Relaxed structures from a DFT study of Pb on Ge's site at the perfect screw dislocation in Ge (Fd-3m)

They can include metastable forms and reference structures, such as a clean host or a free molecule. Learned potentials proposed many of the starting structures, and made any amorphous part.

The defect in the dipole's cell (Ge575Pb, charge -2), relaxed in r2SCAN:
576
Lattice="21.2816 -19.7002 2.0054 20.7081 19.7002 -2.014 0 0 16.0607" pbc="T T T"
Ge 30.172 10.256 -0.999
Ge 27.837 9.486 -0.766
Ge 13.867 6.9 -0.659
Ge 13.873 9.358 -0.725
Ge 25.52 6.197 -0.554
Ge 16.189 10.205 -0.583
Ge 23.174 10.289 -0.562
Ge 16.188 12.665 -0.555
Ge 25.488 13.596 -0.603
Ge 18.553 6.136 -0.486
Ge 20.866 6.983 -0.472
Ge 20.858 9.443 -0.517
Ge 23.169 12.75 -0.513
Ge 18.502 13.509 -0.471
Ge 18.584 3.68 -0.336
Ge 18.48 15.968 -0.334
Ge 20.784 16.824 -0.311
Ge 20.722 19.279 -0.057
Ge 16.445 0.377 -0.032
Ge 40.817 0.405 -0.001
Ge 14.188 -0.478 0.054
Ge 5.841 0.478 0.098
Ge 25.753 -3.659 0.404
Ge 14.116 -2.941 0.371
Ge 29.948 0.653 0.427
Ge 5.712 2.924 0.378
Ge 36.094 3.651 0.397
Ge 33.79 2.797 0.545
Ge 28.071 -2.806 0.555
Ge 8.045 3.669 0.623
Ge 11.826 -6.296 0.746
Ge 11.838 -3.877 0.661
Ge 8.048 6.147 0.732
Ge 30.459 -6.977 0.874
Ge 31.348 6.978 0.892
Ge 10.361 9.413 1.009
Ge 31.357 9.436 0.959
Ge 9.472 -6.986 1.085
Ge 10.363 6.948 1.09
Ge 32.784 -6.194 1.238
Ge 28.986 6.313 1.242
Ge 12.701 10.177 1.242
Ge 32.79 -3.722 1.348
Ge 28.966 3.9 1.346
Ge 26.674 10.297 1.293
Ge 7.068 -2.768 1.439
Ge 12.753 2.794 1.406
Ge 15.052 6.101 1.398
Ge 17.364 9.399 1.442
Ge 24.348 9.476 1.429
Ge 26.675 12.764 1.351
Ge 15.017 13.479 1.442
Ge 22.04 6.169 1.543
Ge 17.371 6.94 1.494
Ge 24.354 7.017 1.463
Ge 19.68 10.244 1.489
Ge 19.672 12.702 1.53
Ge 21.985 13.548 1.519
Ge 4.755 -3.636 1.57
Ge 35.116 -2.94 1.577
Ge 26.697 2.928 1.608
Ge 15.071 3.64 1.557
Ge 10.755 -0.571 1.674
Ge 19.757 2.857 1.708
Ge 22.062 3.708 1.686
Ge 21.954 16.006 1.665
Ge 35.031 -0.492 1.884
Ge 26.592 0.462 1.93
Ge 17.538 -0.456 2.036
Ge 24.345 -0.398 2.01
Ge 2.295 0.44 1.988
Ge 12.971 0.368 1.97
Ge 19.836 0.403 1.983
Ge 37.334 0.375 1.996
Ge 6.971 -0.34 2.13
Ge 20.044 -16.84 2.271
Ge 22.347 -15.984 2.292
Ge 22.234 -3.699 2.3
Ge 17.594 -2.913 2.273
Ge 24.537 -2.845 2.342
Ge 22.322 -13.525 2.432
Ge 19.956 -6.998 2.438
Ge 22.268 -6.155 2.449
Ge 15.289 -3.758 2.38
Ge 37.264 2.827 2.352
Ge 4.544 3.744 2.39
Ge 17.667 -12.753 2.478
Ge 24.636 -12.683 2.513
Ge 17.654 -10.296 2.529
Ge 24.634 -10.224 2.543
Ge 19.969 -9.456 2.481
Ge 15.301 -6.214 2.524
Ge 15.35 -13.589 2.573
Ge 26.955 -6.92 2.618
Ge 10.626 -2.899 2.606
Ge 12.985 -9.497 2.737
Ge 26.95 -9.379 2.683
Ge 12.989 -7.046 2.741
Ge 29.307 -3.647 2.689
Ge 32.549 3.657 2.676
Ge 29.292 -6.121 2.816
Ge 9.2 3.005 2.757
Ge 32.542 6.12 2.822
Ge 9.103 0.596 3.048
Ge 30.05 0.641 3.012
Ge 30.174 10.272 3.023
Ge 33.989 -7.074 3.238
Ge 8.3 -6.125 3.162
Ge 11.55 6.108 3.168
Ge 8.318 -3.654 3.287
Ge 30.194 3.05 3.264
Ge 11.55 3.639 3.318
Ge 27.831 7.047 3.308
Ge 13.871 9.383 3.3
Ge 27.838 9.501 3.287
Ge 31.617 -2.891 3.355
Ge 13.876 6.921 3.365
Ge 16.193 10.21 3.433
Ge 25.484 13.583 3.4
Ge 18.546 6.129 3.528
Ge 25.515 6.209 3.471
Ge 20.861 6.977 3.539
Ge 20.855 9.436 3.495
Ge 23.17 10.281 3.452
Ge 16.187 12.667 3.46
Ge 23.167 12.74 3.499
Ge 18.501 13.514 3.546
Ge 36.286 -3.761 3.584
Ge 3.549 -2.836 3.636
Ge 16.264 2.814 3.624
Ge 25.527 3.752 3.605
Ge 38.594 -2.913 3.696
Ge 23.226 2.897 3.72
Ge 18.573 3.669 3.677
Ge 18.478 15.974 3.684
Ge 20.782 16.826 3.708
Ge 38.56 -0.453 3.942
Ge 27.929 -0.337 3.882
Ge 3.385 -0.391 3.985
Ge 20.986 -0.421 4.027
Ge 16.307 0.368 3.99
Ge 23.261 0.442 4.001
Ge 33.973 0.376 3.993
Ge 40.854 0.404 3.994
Ge 20.712 19.28 3.989
Ge 13.989 -0.495 4.103
Ge 5.641 0.465 4.078
Ge 23.523 -16.806 4.273
Ge 18.869 -16.028 4.317
Ge 18.762 -3.732 4.3
Ge 21.066 -2.877 4.276
Ge 31.753 -0.563 4.294
Ge 18.789 -6.189 4.439
Ge 25.74 -3.639 4.416
Ge 14.116 -2.942 4.385
Ge 5.711 2.925 4.393
Ge 36.07 3.644 4.423
Ge 18.836 -13.567 4.463
Ge 25.808 -13.5 4.524
Ge 21.152 -12.72 4.452
Ge 21.142 -10.259 4.492
Ge 23.46 -9.416 4.535
Ge 16.475 -7.029 4.52
Ge 23.453 -6.954 4.483
Ge 28.054 -2.772 4.542
Ge 14.166 -12.782 4.629
Ge 16.481 -9.488 4.553
Ge 25.772 -6.107 4.579
Ge 11.784 -3.687 4.638
Ge 33.754 2.797 4.582
Ge 28.13 -12.686 4.694
Ge 14.165 -10.329 4.695
Ge 28.13 -10.228 4.706
Ge 11.782 -6.166 4.749
Ge 7.989 3.858 4.678
Ge 8.003 6.278 4.761
Ge 30.466 -6.986 4.89
Ge 31.354 6.961 4.898
Ge 30.46 -9.447 4.963
Ge 10.366 9.424 5.023
Ge 31.353 9.424 4.97
Ge 9.466 -6.965 5.112
Ge 10.359 6.964 5.097
Ge 32.823 -6.297 5.22
Ge 32.837 -3.873 5.299
Ge 29.031 6.178 5.261
Ge 12.697 10.201 5.277
Ge 26.654 10.328 5.313
Ge 7.075 -2.808 5.42
Ge 29.025 3.706 5.377
Ge 15.054 6.08 5.412
Ge 24.341 9.477 5.447
Ge 26.657 12.781 5.375
Ge 12.764 2.754 5.451
Ge 17.37 6.934 5.511
Ge 24.342 7.018 5.483
Ge 17.365 9.397 5.457
Ge 19.683 10.241 5.503
Ge 19.678 12.702 5.542
Ge 15.02 13.479 5.461
Ge 21.993 13.552 5.533
Ge 4.76 -3.657 5.571
Ge 35.116 -2.942 5.591
Ge 26.698 2.932 5.617
Ge 15.08 3.615 5.577
Ge 22.03 6.174 5.56
Ge 9.072 0.551 5.69
Ge 19.748 2.858 5.721
Ge 22.053 3.716 5.701
Ge 21.965 16.012 5.677
Ge 35.186 -0.48 5.908
Ge 26.797 0.482 5.9
Ge 17.528 -0.459 6.006
Ge 6.856 -0.386 5.994
Ge 24.489 -0.386 6.008
Ge 19.807 0.403 5.978
Ge 37.445 0.374 6.001
Ge 12.856 0.323 6.134
Ge 2.3 0.437 6.058
Ge 20.053 -16.843 6.284
Ge 22.356 -15.993 6.305
Ge 22.243 -3.688 6.319
Ge 17.586 -2.912 6.281
Ge 22.33 -13.533 6.446
Ge 15.284 -3.763 6.4
Ge 24.552 -2.835 6.367
Ge 37.28 2.82 6.357
Ge 4.543 3.742 6.403
Ge 17.658 -12.756 6.496
Ge 24.643 -12.689 6.529
Ge 17.652 -10.296 6.546
Ge 19.969 -9.453 6.499
Ge 19.96 -6.995 6.457
Ge 15.3 -6.219 6.532
Ge 22.275 -6.148 6.466
Ge 15.34 -13.595 6.599
Ge 24.634 -10.232 6.558
Ge 26.951 -6.951 6.626
Ge 9.201 2.876 6.623
Ge 12.977 -9.495 6.721
Ge 26.959 -9.416 6.69
Ge 12.979 -7.036 6.706
Ge 29.273 -3.663 6.669
Ge 32.506 3.64 6.714
Ge 29.275 -6.133 6.823
Ge 10.627 -3.024 6.769
Ge 32.522 6.112 6.843
Ge 31.724 -0.613 6.938
Ge 30.171 10.259 7.034
Ge 10.727 -0.615 7.062
Ge 8.28 -6.12 7.188
Ge 31.624 -3.027 7.222
Ge 11.53 6.102 7.174
Ge 33.982 -7.044 7.287
Ge 8.278 -3.655 7.334
Ge 11.511 3.63 7.3
Ge 27.827 7.045 7.269
Ge 13.877 9.35 7.301
Ge 27.835 9.493 7.27
Ge 30.19 2.904 7.39
Ge 13.869 6.894 7.369
Ge 16.19 10.204 7.447
Ge 25.487 13.598 7.431
Ge 18.553 6.137 7.547
Ge 25.517 6.202 7.478
Ge 20.857 9.444 7.515
Ge 23.173 10.29 7.471
Ge 16.189 12.665 7.475
Ge 23.168 12.751 7.52
Ge 36.289 -3.765 7.592
Ge 3.57 -2.84 7.643
Ge 25.528 3.745 7.623
Ge 20.865 6.985 7.56
Ge 18.504 13.507 7.558
Ge 38.591 -2.913 7.718
Ge 16.281 2.823 7.653
Ge 23.224 2.895 7.726
Ge 18.584 3.68 7.697
Ge 18.481 15.965 7.696
Ge 20.785 16.823 7.719
Ge 33.86 0.324 7.86
Ge 38.548 -0.458 7.991
Ge 3.531 -0.391 8.009
Ge 20.972 -0.421 8.015
Ge 27.83 -0.388 8.012
Ge 16.443 0.377 8.003
Ge 23.27 0.438 7.965
Ge 40.826 0.404 8.026
Ge 20.728 19.278 7.97
Ge 14.187 -0.477 8.087
Ge 5.845 0.478 8.128
Ge 23.519 -16.805 8.3
Ge 18.876 -16.023 8.327
Ge 18.755 -3.727 8.312
Ge 21.06 -2.876 8.289
Ge 30.042 0.568 8.268
Ge 25.747 -3.663 8.431
Ge 14.116 -2.94 8.402
Ge 5.713 2.924 8.408
Ge 36.07 3.62 8.423
Ge 18.841 -13.566 8.474
Ge 25.811 -13.501 8.548
Ge 21.154 -12.721 8.461
Ge 21.143 -10.263 8.504
Ge 23.46 -9.42 8.548
Ge 16.466 -7.032 8.536
Ge 23.451 -6.961 8.498
Ge 18.78 -6.187 8.453
Ge 14.146 -12.776 8.648
Ge 16.473 -9.491 8.569
Ge 25.77 -6.125 8.59
Ge 28.063 -2.814 8.576
Ge 33.757 2.75 8.561
Ge 14.146 -10.308 8.708
Ge 11.837 -3.875 8.693
Ge 8.046 3.669 8.653
Ge 28.125 -12.666 8.761
Ge 28.127 -10.213 8.752
Ge 11.826 -6.295 8.778
Ge 8.048 6.147 8.761
Ge 30.463 -6.978 8.898
Ge 31.35 6.973 8.92
Ge 30.464 -9.442 8.979
Ge 10.361 9.413 9.037
Ge 31.357 9.432 8.989
Ge 9.471 -6.984 9.117
Ge 10.363 6.948 9.119
Ge 32.785 -6.191 9.243
Ge 32.798 -3.72 9.332
Ge 28.984 3.865 9.349
Ge 28.994 6.285 9.258
Ge 12.702 10.175 9.26
Ge 26.674 10.298 9.328
Ge 12.752 2.795 9.438
Ge 15.051 6.102 9.43
Ge 26.675 12.765 9.385
Ge 7.067 -2.768 9.47
Ge 17.37 6.941 9.526
Ge 24.353 7.018 9.496
Ge 17.363 9.4 9.473
Ge 24.348 9.477 9.461
Ge 19.679 10.245 9.521
Ge 15.014 13.481 9.47
Ge 4.754 -3.635 9.602
Ge 35.122 -2.946 9.602
Ge 26.705 2.924 9.629
Ge 15.07 3.641 9.589
Ge 22.04 6.17 9.576
Ge 19.67 12.703 9.562
Ge 21.983 13.549 9.552
Ge 10.754 -0.57 9.706
Ge 19.758 2.857 9.74
Ge 22.063 3.709 9.719
Ge 21.952 16.006 9.697
Ge 35.022 -0.498 9.874
Ge 26.631 0.459 9.942
Ge 24.373 -0.397 10.028
Ge 2.3 0.439 10.016
Ge 12.969 0.369 10.002
Ge 19.836 0.403 10.018
Ge 37.33 0.372 9.999
Ge 17.538 -0.456 10.07
Ge 6.971 -0.34 10.162
Ge 20.045 -16.842 10.302
Ge 22.348 -15.984 10.323
Ge 22.236 -3.699 10.331
Ge 17.594 -2.913 10.306
Ge 15.289 -3.758 10.411
Ge 24.541 -2.845 10.373
Ge 37.259 2.821 10.378
Ge 4.545 3.743 10.42
Ge 22.322 -13.526 10.463
Ge 17.655 -12.767 10.507
Ge 24.635 -12.685 10.543
Ge 19.964 -9.462 10.511
Ge 19.954 -7.002 10.468
Ge 22.268 -6.156 10.478
Ge 15.335 -13.611 10.601
Ge 17.648 -10.306 10.559
Ge 24.633 -10.226 10.573
Ge 26.954 -6.926 10.647
Ge 15.301 -6.214 10.555
Ge 10.625 -2.898 10.638
Ge 26.949 -9.383 10.712
Ge 29.308 -3.661 10.704
Ge 32.545 3.642 10.697
Ge 12.984 -9.499 10.767
Ge 12.989 -7.048 10.772
Ge 29.292 -6.132 10.842
Ge 9.2 3.006 10.787
Ge 32.542 6.108 10.849
Ge 30.08 0.607 10.877
Ge 9.102 0.597 11.08
Ge 30.176 10.267 11.053
Ge 33.99 -7.078 11.248
Ge 8.3 -6.125 11.194
Ge 11.549 6.11 11.198
Ge 8.317 -3.653 11.318
Ge 31.633 -2.938 11.341
Ge 30.2 3.004 11.266
Ge 11.549 3.641 11.349
Ge 27.842 7.025 11.33
Ge 13.867 9.392 11.329
Ge 27.844 9.485 11.313
Ge 13.873 6.928 11.395
Ge 25.483 13.584 11.432
Ge 25.521 6.204 11.499
Ge 20.854 9.437 11.526
Ge 16.19 10.213 11.464
Ge 23.17 10.282 11.483
Ge 16.182 12.67 11.491
Ge 23.166 12.741 11.531
Ge 36.281 -3.758 11.617
Ge 25.537 3.747 11.63
Ge 18.545 6.129 11.559
Ge 20.86 6.977 11.571
Ge 18.496 13.516 11.577
Ge 38.592 -2.914 11.725
Ge 3.547 -2.835 11.668
Ge 16.264 2.816 11.656
Ge 23.235 2.894 11.748
Ge 18.573 3.67 11.708
Ge 18.474 15.976 11.716
Ge 20.778 16.827 11.739
Ge 27.98 -0.347 11.884
Ge 38.556 -0.455 11.955
Ge 3.384 -0.39 12.017
Ge 16.306 0.369 12.022
Ge 23.285 0.439 12.025
Ge 34.002 0.375 11.992
Ge 40.852 0.402 12.014
Ge 20.701 19.28 12.018
Ge 31.786 -0.589 12.098
Ge 13.988 -0.495 12.134
Ge 21.003 -0.421 12.054
Ge 5.639 0.465 12.11
Ge 23.524 -16.807 12.303
Ge 18.865 -16.031 12.344
Ge 18.764 -3.732 12.33
Ge 21.07 -2.877 12.307
Ge 25.748 -3.643 12.444
Ge 14.115 -2.942 12.416
Ge 5.71 2.925 12.424
Ge 18.833 -13.57 12.492
Ge 21.148 -12.722 12.481
Ge 21.14 -10.262 12.521
Ge 16.476 -7.032 12.549
Ge 23.451 -6.956 12.511
Ge 18.79 -6.19 12.469
Ge 36.065 3.638 12.453
Ge 25.808 -13.502 12.554
Ge 16.479 -9.491 12.583
Ge 23.459 -9.419 12.565
Ge 25.771 -6.112 12.607
Ge 28.069 -2.785 12.566
Ge 33.748 2.789 12.608
Ge 14.163 -12.79 12.659
Ge 28.13 -12.689 12.724
Ge 14.164 -10.334 12.725
Ge 28.129 -10.232 12.736
Ge 11.783 -3.689 12.669
Ge 7.989 3.858 12.709
Ge 11.782 -6.168 12.779
Ge 8.002 6.278 12.793
Ge 30.464 -6.99 12.92
Ge 31.357 6.952 12.927
Ge 30.459 -9.45 12.992
Ge 31.355 9.416 13
Ge 9.466 -6.969 13.142
Ge 10.358 6.966 13.129
Ge 10.364 9.427 13.055
Ge 32.83 -6.318 13.233
Ge 32.842 -3.902 13.31
Ge 29.041 6.151 13.285
Ge 12.694 10.208 13.31
Ge 26.657 10.321 13.338
Ge 29.036 3.671 13.402
Ge 15.051 6.086 13.443
Ge 26.659 12.776 13.402
Ge 7.075 -2.808 13.451
Ge 12.764 2.755 13.482
Ge 17.369 6.936 13.541
Ge 24.346 7.014 13.511
Ge 17.363 9.398 13.487
Ge 24.343 9.474 13.476
Ge 19.681 10.243 13.533
Ge 15.015 13.482 13.494
Ge 4.759 -3.656 13.603
Ge 35.108 -2.935 13.626
Ge 26.703 2.926 13.645
Ge 15.079 3.62 13.607
Ge 22.033 6.172 13.588
Ge 19.675 12.704 13.572
Ge 21.991 13.553 13.563
Ge 9.071 0.551 13.722
Ge 19.752 2.858 13.75
Ge 22.057 3.713 13.729
Ge 21.963 16.013 13.708
Ge 35.199 -0.466 13.939
Ge 26.836 0.478 13.916
Ge 17.533 -0.459 14.033
Ge 6.855 -0.386 14.025
Ge 24.517 -0.389 14.033
Ge 19.815 0.402 14.003
Ge 37.459 0.376 14.018
Ge 2.292 0.437 14.088
Ge 12.855 0.324 14.164
Ge 20.05 -16.846 14.312
Ge 22.352 -15.996 14.333
Ge 22.249 -3.688 14.348
Ge 17.587 -2.913 14.311
Ge 15.284 -3.764 14.43
Ge 24.561 -2.837 14.396
Ge 37.282 2.822 14.386
Ge 4.541 3.741 14.433
Ge 22.326 -13.538 14.475
Ge 17.657 -12.758 14.526
Ge 19.968 -9.454 14.529
Ge 19.961 -6.995 14.487
Ge 22.276 -6.148 14.496
Ge 15.338 -13.6 14.629
Ge 24.638 -12.696 14.558
Ge 17.652 -10.298 14.576
Ge 24.625 -10.242 14.588
Ge 15.301 -6.22 14.561
Ge 26.948 -9.434 14.721
Ge 12.979 -7.039 14.735
Ge 26.933 -6.975 14.655
Ge 29.245 -3.711 14.708
Ge 9.201 2.877 14.654
Ge 12.977 -9.499 14.751
Ge 10.627 -3.025 14.799
Ge 32.499 3.631 14.758
Ge 29.251 -6.169 14.854
Pb 31.66 -0.592 14.901
Ge 32.52 6.106 14.877
Ge 10.726 -0.615 15.092
Ge 8.28 -6.122 15.217
Ge 11.529 6.104 15.205
Ge 33.975 -7.034 15.323
Ge 31.607 -3.205 15.263
Ge 11.511 3.632 15.33
Ge 27.832 7.035 15.292
Ge 8.278 -3.656 15.364
Ge 30.17 2.93 15.467
Ge 36.281 -3.761 15.625
Ge 3.569 -2.839 15.674
Ge 16.282 2.823 15.68
Ge 25.532 3.74 15.653
Ge 38.585 -2.909 15.75
Ge 23.226 2.893 15.755
Ge 33.969 0.394 15.938
Ge 38.534 -0.454 16.027
Ge 3.525 -0.39 16.04
Ge 20.978 -0.422 16.04
Ge 23.279 0.435 15.987
Ge 27.805 -0.374 16.075
Ge 23.516 -16.805 16.33
Ge 18.757 -3.727 16.34
Ge 21.063 -2.876 16.317
Ge 18.876 -16.022 16.355
Ge 18.842 -13.563 16.504
Ge 21.155 -12.72 16.491
Ge 21.144 -10.261 16.535
Ge 23.451 -6.959 16.529
Ge 18.781 -6.187 16.483
Ge 25.809 -13.502 16.579
Ge 16.474 -9.491 16.599
Ge 23.46 -9.419 16.579
Ge 16.467 -7.032 16.566
Ge 25.77 -6.123 16.62
Ge 14.146 -12.778 16.68
Ge 14.146 -10.309 16.738
Ge 28.124 -12.667 16.793
Ge 28.125 -10.215 16.784
Ge 30.462 -9.442 17.014
